Crystal; Case; Theory; Remark; Result
gaseous Ni(CO)3(PH3); name: tricarbonyl(phosphine)nickel; ωB97M-V//ωB97X-D3(BJ); "not checked against measurements; the double hybrid and the other functionals disagree"; "IP_vert 7.84 eV; adiabatic ionization energy 7.22 eV"
gaseous ZrCl2(OH); name: dichloro(hydroxo)zirconium; PBE0-D3(BJ)//ωB97X-D3(BJ); not checked against measurements; "IP_vert 7.61 eV; adiabatic ionization energy 7.35 eV; vertical electron affinity (VEA) 0.75 eV; adiabatic electron affinity (AEA) 0.87 eV; VDE (anion) 1.12 eV"